Within ωB97X-D3(BJ), the gas-phase protolysis TiCl3F + HF → TiCl2F2 + HCl is found to have a Ti-F distance (new bond in the first product) of 1.74 Å, a Ti-F Mayer bond order (new bond in the first product) of 1.02, a Hirshfeld charge on the Ti in the first product of 0.63 e, a H-Cl distance (new bond in the second product) of 1.28 Å and a H-Cl Mayer bond order (new bond in the second product) of 0.99.